{"formula": "NaTlMgBr6", "sg": "P-31c", "xc": "r²SCAN+rVV10", "principal EFG component Vzz at the Na site [×10²¹ V/m²]": -0.108, "EFG asymmetry parameter η at the Na site": 0.00, "absolute value of the nuclear quadrupole coupling constant of sodium [MHz]": 0.272, "highest zero-field quadrupole resonance frequency of the Na nuclei [MHz]": 0.136, "principal EFG component Vzz at the Tl site [×10²¹ V/m²]": 1.18, "EFG asymmetry parameter η at the Tl site": 0.00}
{"formula": "FeNbMoO6", "sg": "P42nm", "xc": "HSE06", "max. abs. magnetic moment per Fe atom (within atomic spheres) [μB]": 3.43, "max. abs. magnetic moment per Mo atom (within atomic spheres) [μB]": 0.52}
{"formula": "Cr5Te2Se6", "sg": "C2/m", "xc": "r²SCAN", "free-carrier plasma frequency [eV]": 1.89, "vF,rms [×10⁵ m/s]": 3.77, "ρ0λ product [×10⁻¹⁶ Ω m²]": 56.4, "ωp,min [eV]": 1.75, "plasma frequency along the direction where it is highest [eV]": 2.14, "best-axis ρλ [×10⁻¹⁶ Ω m²]": 47.9}
{"formula": "FeIr3", "sg": "Imm2", "xc": "r²SCAN", "rigidity modulus [GPa]": 156, "Young modulus [GPa]": 400, "Poisson's ratio (μ)": 0.29, "mass density [g/cm3]": 19, "bulk modulus (K) [GPa]": 311, "AU": 0.19, "experiment": "FeIr3 (chengdeite, Pm-3m): density = 19.3 g/cm³ (X-ray density)"}
{"formula": "Nb4InC3", "sg": "P63/mmc", "xc": "r²SCAN", "unscreened Drude ħω_p [eV]": 3.00, "lowest bare plasma energy over all polarisations [eV]": 1.75, "lowest plasmon energy [eV]": 17.62, "solar-weighted absorptance of an optically thick sample [%]": 44, "visible transmittance T_vis at a film thickness of 10 nm [%]": 13, "hyperbolic spectral bandwidth Δ(ħω) [eV]": 0.00}
{"formula": "RbGdZnS3", "sg": "Cmcm", "xc": "r²SCAN+rVV10", "net magnetic moment μ [μB per atom]": 0.00}
{"formula": "BiScSe3", "sg": "R3m", "xc": "r²SCAN+rVV10", "theoretical V(∂Eg^dir/∂V) [eV]": 2.96, "bulk modulus (K) [GPa]": 34.2}
{"formula": "Y3CrSe6", "sg": "Pnnm", "xc": "r²SCAN", "magnetisation μ0M [T]": 0.15}
{"formula": "HoCoC", "sg": "P42/mmc", "xc": "r²SCAN", "mean net atomic charge of Ho from Bader analysis [e]": 1.73, "mean net atomic charge of Co from Bader analysis [e]": -0.06, "mean net atomic charge of C from Bader analysis [e]": -1.66}
{"formula": "CrCo3P4", "sg": "Pm", "xc": "r²SCAN", "mean net atomic charge of Cr from Bader analysis [e]": 0.88, "mean net atomic charge of Co from Bader analysis [e]": 0.23, "mean net atomic charge of P from Bader analysis [e]": -0.39}
{"formula": "Cs3Ag2HgCl9", "sg": "P-3m1", "xc": "r²SCAN+rVV10", "mean Bader atomic volume of cesium [Å³]": 35.6, "mean Bader atomic volume of silver [Å³]": 15.9, "mean Bader atomic volume of mercury [Å³]": 18.6, "mean Bader atomic volume of chlorine [Å³]": 28.2}
{"formula": "Ti4InSnN2", "sg": "P-6m2", "xc": "r²SCAN", "rigidity modulus [GPa]": 85.1, "Young modulus [GPa]": 215, "Poisson's ratio (μ)": 0.26, "mass density [g/cm3]": 6.58, "bulk modulus (K) [GPa]": 150, "AU": 0.15}
{"formula": "Ba5Sr4", "sg": "I4/mmm", "xc": "r²SCAN", "net magnetic moment μ [μB per atom]": 0.03}
{"formula": "Cs2EuI2Cl2", "sg": "I4/mmm", "xc": "HSE06", "theoretical band-gap energy [eV]": 3.39}
{"formula": "Tl3TaS4", "sg": "I-43m", "xc": "r²SCAN shifted to the HSE06 gap with spin–orbit coupling", "threshold energy for direct absorption of 10 per micrometer [eV]": 3.26, "absorption coefficient at 589 nm from direct transitions [per μm]": 0.00, "ideal solar cell efficiency for a 0.5 μm thick absorber with direct absorption only [%]": 4.6}
{"formula": "ReIr2", "sg": "Cmcm", "xc": "r²SCAN", "unscreened Drude ħω_p [eV]": 5.97, "lowest bare plasma energy over all polarisations [eV]": 4.02, "solar-weighted absorptance of an optically thick sample [%]": 35, "visible transmittance T_vis at a film thickness of 10 nm [%]": 11, "hyperbolic spectral bandwidth Δ(ħω) [eV]": 0.00, "average interband contribution to Im(ε) in the 800–2500 nm range": 47}